LaIr2As2 (space group P4/nmm, No. 129) | r2SCAN meta-GGA | field gradient Vzz at As: -5.69 10²¹ V/m² | asymmetry η of the gradient at As: 0.00 | quadrupole resonance frequency of ⁷⁵As: 21.4 MHz | quadrupole coupling of ⁷⁵As: 42.8 MHz
BaSr3O4 (space group Pm-3m, No. 221) | r2SCAN meta-GGA | volume: 18 Å³ per atom